Calculated properties

DFT-r2SCAN gives TiRuPt2Si5 in P3m1 (+1.5% uniaxial strain along [0001]) a mean density of states in a window of roughly ±0.2 eV centred on EF of 0.331 states/eV per atom, a strain-induced change in total energy of 1.943 meV/atom and a uniaxial stress (tension positive) of 2.569 GPa.
DFT (LDA) predicts that intermetallic FeCoNi6 in P4/mmm has a mean density of states in a window of roughly ±0.2 eV centred on EF of 1.348 states/eV per atom, a near-EF spin polarization of -76.05 %, a modulus of rigidity (Hill average) of 117.2 GPa, a polycrystalline Young's modulus (Hill) of 304.8 GPa, a c11 of 444.5 GPa and a c12 of 116.5 GPa.